Calculated properties

MgHg6Te7 (space group R3m, No. 160) (uniaxial [0001] strain of +1.6%) was studied in GGA-PBEsol, where its atomic volume equals 34.6 Å3/atom. Measurements on unstrained In2O3 (cubic, Ia-3) find a band gap of 2.8 eV (direct). Rh2O3(II)-type diindium trioxide (-1.5% (010) biaxial strain) was studied in PBE0-1/3, where its computed band gap Eg equals 4.19 eV. Within MACE-MPA-0 (machine-learned potential), VRuIrGa (space group F-43m, No. 216) (4.5 GPa) is found to have an atomic volume of 13.5 Å3/atom. ordered Sn0.5Si0.5O2 (space group Cmmm, No. 65) was studied in RPA@r2SCAN, where its formation energy per atom equals -2.30 eV per atom.